| Crystal | Symmetry | Case | Method | Result |
|---|---|---|---|---|
| CaCrF$_5$ | C2/c, monoclinic | temperature: 300 | Boltzmann equation in r²SCAN+U | mean phonon Γ/ω at 300 K (r2SCAN+U BTE) 5.05 %; wave-like tunneling fraction of the lattice thermal conductivity at 300 K from the Boltzmann transport equation with r2SCAN+U 19.70 % |
| double perovskite Ba$_2$NiMoO$_6$ | Fm$\bar{3}$m, cubic | temperature: 300 | Boltzmann equation in r²SCAN+U | mean phonon Γ/ω at 300 K (r2SCAN+U BTE) 1.48 %; wave-like tunneling fraction of the lattice thermal conductivity at 300 K from the Boltzmann transport equation with r2SCAN+U 4.71 % |
| NdCu3Fe4O12 | Im-3 | - | Boltzmann equation in r²SCAN+U | mean phonon Γ/ω at 300 K (r2SCAN+U BTE) 1.52 % |
| MgFeGe$_2$O$_6$ | C2/c, monoclinic | temperature: 300 | Boltzmann equation in r²SCAN+U | mean phonon Γ/ω at 300 K (r2SCAN+U BTE) 1.32 %; wave-like tunneling fraction of the lattice thermal conductivity at 300 K from the Boltzmann transport equation with r2SCAN+U 4.50 % |
| Mg3VO4 | P2/c | - | Boltzmann equation in r²SCAN+U | mean phonon Γ/ω at 300 K (r2SCAN+U BTE) 0.70 % |
| LiScGeO$_4$ | Pnma, orthorhombic | - | Boltzmann equation in r²SCAN+U | mean phonon Γ/ω at 300 K (r2SCAN+U BTE) 12.43 % |
| BaSr$_2$Y$_2$Cu$_2$PtO$_{10}$ | C2/m, monoclinic | temperature: 300, grain: 20 | Boltzmann equation in r²SCAN+U | mean phonon Γ/ω at 300 K (r2SCAN+U BTE) 6.06 %; wave-like tunneling fraction of the lattice thermal conductivity at 300 K from the Boltzmann transport equation with r2SCAN+U 32.91 % |
| MnVO$_4$ | C2/c, monoclinic | temperature: 300 | Boltzmann equation in r²SCAN+U | mean phonon Γ/ω at 300 K (r2SCAN+U BTE) 1.81 %; wave-like tunneling fraction of the lattice thermal conductivity at 300 K from the Boltzmann transport equation with r2SCAN+U 4.46 % |